First-principles data

1. SiO2 on Si(001) (model 4), Si atom (bonded to 3 Si at 2.39 to 2.44 Å; 0.0 Å from the defect's centre; 0.5 Å into the Si from the interface) at a Si dangling bond (backed by three Si, a model of the Pb1 centre) (charge -1; 0.5 Å into the Si from the interface) in a stack: HSE06 ΔSCF (remark: atoms' shifts narrowly missed their lab check; one small model of the interface; the frozen core made Si's shifts 12% too large in test molecules) Si 2p binding energy shift with respect to the average in the interior of defect-free silicon -1.37 eV
2. tetragonal (P42/nmc) ZrO2 with Al on 12.5% of the cation sites and compensating vacancies on 3.12% of the O sites, with the dopants filling adjacent cation planes in turn, normal to the polar phase's a axis, Zr₂₈Al₄O₆₂ supercell, zero stress: r2SCAN+rVV10 (remark: this method missed its lab check) mean static relative permittivity at constant strain 35.0, minimum principal value of the static relative permittivity tensor at fixed strain 18.9, intermediate principal value of the clamped static dielectric tensor 40.3, maximum principal value of the clamped static dielectric tensor (constant strain) 45.7
3. polar orthorhombic (Pca21) ZrO2 with Y on 6.25% of the cation sites and Nb on 6.25% of the cation sites, stress-free, one quasi-random Zr28Y2Nb2O64 cell: r2SCAN+rVV10 (remark: not checked against measurements) average high-frequency dielectric constant ε_∞ 5.09
4. InGaZnO₄ (amorphous, low density, 5.53 g/cm³), Ga atom (bonded to 4 O; 2.51 Å from the defect) at interstitial H (charge +1; as a hydroxyl; nearest metals Zn at 2.4 Å, Ga at 2.5 Å, Ga at 2.5 Å, In at 2.6 Å and In at 3.0 Å): r2SCAN (remark: not checked against measurements; a learned potential made the glass; without the cell's charged background, about 0.2 eV higher per unit of positive charge; with the core hole its sign may differ) initial-state chemical shift of the Ga 1s binding energy from its mean in the defect-free film 0.55 eV, initial-state Ga 1s core-level shift (CLS) from the same atom's binding energy in the pristine structure 0.22 eV
5. otherwise H-covered Si(001)-2×1, band of the wag of BH2 bonded to Ge and Si (one mode per cell) at the reacting site after the step B2H6(g) → BH3* + BH3(g) (at the two atoms of one dimer (bare Si and bare Ge)), 2.4 nm² cell: PBEsol (remark: not checked against measurements; the product may have lower forms) infrared band strength per cell for out-of-plane polarisation 0.0 km/mol
6. an intermediate of the gas-phase ligand exchange Ni(CH2CHCH2)Cp + AlH3 → NiH(CH2CHCH2) + AlH2Cp, singlet, with both the old and the new bonds: ωB97M-V//ωB97X-D3(BJ) (remark: not checked against measurements) enthalpy minus the summed enthalpies of the isolated reactants, all at 298 K -80.2 kJ mol⁻¹
7. Si–Si oxidation in Si(OH)F₂–SiH₃ (Si cluster model) by CH3COOOH(aq), 3 extra explicit H2O, [etchant] = 1 M, multistep oxidation pathway: PBE0-D3(BJ)/SMD//B3LYP-D4 (remark: this method missed its lab check) reactant-complex free energy at 25 °C, referenced to the free reactants 16.3 kJ mol⁻¹, relative Gibbs energy of TS1 (Si-O bond forming and H transfer, 25 °C, separated reactants taken as zero) 44.0 kJ mol⁻¹, Gibbs free energy change for forming the intermediate adduct from the separated reactants at 25 °C 37.8 kJ mol⁻¹, G_rel of TS2 (Si–O formation, Si–Si and O–O scission, 25 °C, zero at isolated reactants) 41.4 kJ mol⁻¹, G_rel of the product complex (25 °C, reference: infinitely separated reactants) -507.6 kJ mol⁻¹
8. unsupported (110) thin film of I41/amd anatase TiO₂ with a thickness of 6 metal-atom layers, adsorbate-free: r2SCAN+rVV10 (remark: not checked against measurements) average surface M–O_2c bond length 1.84 Å, average q_Bader of surface O bound to 2 cations -1.08 e, average surface M–O_3c bond length 1.96 Å, average q_Bader of surface O bound to 3 cations -1.17 e
9. clean Rh(111), C atom (bonded to 2 F, and to 2 Rh of the surface) of intact adsorbed CF2, areal coverage of 1.01 per square nanometer: PBEsol ΔSCF on r2SCAN+rVV10 geometries (remark: its lab check passed, but had no case like this) C 1s BE (vs. E_F, one-point calibration to experiment) 287.11 eV
10. methylated amorphous SiO₂ with 2.8 Si-CH₃/nm² and 1.4 OH/nm² (model of SiOCH), reaction [C4H12NSi]* + Ru(tmm)(CO)3 → [C4H12NSi]Ru(tmm)(CO)2* + CO (Ru(tmm)(CO)3 = tricarbonyl(trimethylenemethane)ruthenium) at a full inhibitor layer of bis(dimethylamino)dimethylsilane (bound by SiMe2(NMe2)2 + H* → SiC4H12N* + C2H7N; 0.7 per nm²), surface cell area 1.45 nm², p = 10 Pa: transition-state theory on optB88-vdW//r2SCAN+rVV10 (remark: not checked against measurements; one patch of a glass that a learned potential made; the slab may have a lower form; with estimated vibrations) Arrhenius activation energy for product desorption into the gas phase at 250 °C 0.22 eV, log10 of the desorption rate constant of the gaseous product in s⁻¹ at 250 °C 11.9
11. cubic SrTiO3 [Pm-3m], interstitial Ni, in the growth that favours it most, with chemical potentials relative to the elements of 0 eV for Ni: r2SCAN with HSE06 band edges (remark: a lower state may be missing; not checked against measurements) defect formation energy of the +4 charge state for E_F at the valence band edge -3.65 eV, defect formation energy of the +3 charge state for E_F at the valence band edge -3.01 eV, defect formation energy of the +2 charge state for E_F at the valence band edge -2.12 eV, defect formation energy at mid-gap 1.22 eV
12. F on O's site in amorphous In-Ga-Zn oxide (In:Ga:Zn = 1:4:1), charge +1, as a fluoride ion, with F bonded to Ga at 1.91 Å, Ga at 1.95 Å: r2SCAN (remark: a learned potential made the glass) ω_max of the defect (harmonic, host fixed) 436 cm-1, Bader charge on that F atom -0.79 e
13. reaction Zn(C2H5)(dmap)* → Zn(dmap)* + C2H5* on Cu(111), dmap: 1-dimethylamino-2-propoxide: harmonic transition-state theory on rev-vdW-DF2 (remark: this method missed its lab check on barriers) log10 k_fwd (s⁻¹) at 200 °C 8.0, log10 k_fwd (s⁻¹) at 300 °C 8.7, log10 k_fwd (s⁻¹) at 400 °C 9.2, log10(k_rev/s⁻¹) at 300 °C, per site at unit coverages 9.0, log10 of the fraction of gas-phase collisions with the surface that lead to reaction at 300 °C 0.0
14. amorphous In-Ga-Zn oxide (In:Ga:Zn = 3:1:1), In atom (neighbours O at 2.04, 2.11, 2.12, 2.13 and 2.46 Å; nearest metal In at 3.33 Å; 2.45 Å from the defect) at an O vacancy (charge +1; the missing O was bonded to 2 In, 1 Ga and 1 Zn; nearest metals Ga at 1.9 Å, In at 2.4 Å, In at 2.5 Å, Zn at 2.5 Å and In at 3.6 Å): HSE06 on r2SCAN geometries (remark: a learned potential made the glass; it may ionize in a larger cell; this form is never the stable one in HSE06) s-orbital spin population in the atom's PAW sphere 0.007 electrons, n_p↑ − n_p↓ within the atomic PAW sphere 0.001 electrons, d-projected spin population within the atomic PAW sphere 0.000 electrons
15. a-In–Ga–Zn–O with cation ratio In:Ga:Zn = 2:2:1, O atom (bonded to 1 In, 1 Ga and 1 Zn at 1.81 to 2.15 Å), pristine, quenched model 3: LAK on r2SCAN geometries (remark: such values missed their lab check; a learned potential made the glass) ¹⁷O quadrupole coupling constant (C_Q) 5.66 MHz
16. clean Mo(110), reaction Ru(EtCp)2 → C14H17Ru* + H* (by C-H scission; Ru(EtCp)2 = bis(ethylcyclopentadienyl)ruthenium) at a full inhibitor layer of pyridine (bound by pyridine → C5H4N* + ½ H2; 4.6 per nm²), surface cell area 1.54 nm², p = 10 Pa: transition-state theory on r2SCAN+rVV10 (remark: not checked against measurements; assumes that the H is carried off; the inhibitors move aside, over an unknown barrier; with estimated vibrations) log10 of the site-normalised net rate (s⁻¹) at 150 °C, parallel reactions not considered -13.1, log10 of the site-normalised net rate (s⁻¹) at 250 °C, parallel reactions not considered -10.9, log10 of the site-normalised net rate (s⁻¹) at 350 °C, parallel reactions not considered -9.4
17. amorphous ternary oxide containing indium and zinc in a mole ratio of 1 to 1, Zn atom (bonded to 4 O and 1 H; to 4 O without the defect; 1.82 Å from the defect) at interstitial H (charge -1; as H on metal; nearest metals Zn at 1.6 Å, Zn at 1.8 Å, In at 2.6 Å, In at 2.8 Å and Zn at 3.2 Å): HSE06 on r2SCAN geometries (remark: such values missed their lab check; a learned potential made the glass; usually not the lowest form at this charge; includes a lasting rearrangement of the glass; the sign means little, as η is near 1) ⁶⁷Zn quadrupolar coupling constant C_Q 14.5 MHz
18. (Y,Gd):Hf₀.₅Zr₀.₅O₂, tetragonal P42/nmc, 6.25% Y plus 6.25% Gd cation-site substitution with compensating vacancies on 3.12% of O sites, cell and ions relaxed to zero stress, single Hf₁₄Zr₁₄Y₂Gd₂O₆₂ SQS cell: r2SCAN+rVV10 (remark: the tetragonal cell is distorted, and is tetragonal only on average; nearer to cubic than to tetragonal) effective coordination number (ECN) of Gd 7.1, mean bond distance of Gd to its bonded neighbours 2.344 Å, effective coordination number (ECN) of O 3.5, mean bond distance of O to its bonded neighbours 2.167 Å
19. 4H-SiC(0001), with one OH on each top Si atom, HfCl4 adsorbed, 0.98 nm² cell: rev-vdW-DF2//r2SCAN+rVV10 (remark: not checked against measurements; on the hexagonally stacked one of this polytype's two terraces) molecular adsorption energy (negative if bound) -0.83 eV
20. Si₂W [I4/mmm, No. 139], (1 0 2) surface plane, outer planes as cut: W/Si/Si/W at depths of 0.0/0.4/0.8/1.2 Å, axes: 3.2 × 3.2 × 7.9 Å: r2SCAN+rVV10//rev-vdW-DF2 (remark: not checked against measurements) workfunction 4.20 eV [expt.: Si2W (I4/mmm): work function = 4.7 eV (approximate mid-value of reported values)]
21. Cl substituting for Si at the metastable form of the coincidence interface of Si-terminated NiSi2(111) with O-terminated α-quartz SiO2(0001), one solute atom per 0.88 nm², with SiO₂ strained 2.4% and 2.4% to fit a 7:4 surface-cell match at 19.1° rotation: r2SCAN (remark: this method missed its lab check; an idealized interface, with no sites tried inside the SiO2; the partner has distorted; the clean interface may be only metastable; the conductor would break within itself first; the fracture surfaces are metastable; the bare oxygen-rich face may have a lower form) effect of solute on work of separation, per solute atom, Rice-Wang (positive = cohesion-enhancing, negative = embrittling), NiSi₂-side fracture surface carrying the solute -1.62 eV, segregation-induced change in W_sep per unit area (solute staying on the NiSi₂ fracture surface) -0.30 J/m2
22. gas-phase dissociation MoCp(OH)⁺ → MoCp + OH⁺: ωB97M-V//ωB97X-D3(BJ) (remark: not checked against measurements) dissociation energy D_0 12.13 eV
23. Al adatom on Au-terminated fluorite AuAl2(100), ideal bulk truncation, energetically most favorable termination: RPBE (remark: not checked against measurements; its lowest form is 2 × Al vacancy plus 3 × Al adatom; this ideal face wouldn't be stable in equilibrium) effective formation energy (stoichiometric bulk reference, 300 °C) -0.77 eV
24. shorted MIM structure with nickel-terminated NiAl(001) plates and a (001)-oriented P4mm PbTiO₃ insulator, single-domain PbO-terminated slab, 17 cation layers thick, CsCl-type NiAl constrained to the slab's in-plane lattice, abrupt contacts: r2SCAN+rVV10 (remark: not checked against measurements) lower principal value of the electrode's lattice-mismatch strain when fitted to the film (positive if stretched) -4.0 %, maximum principal strain of the electrode matched to the film (tensile positive) -4.0 %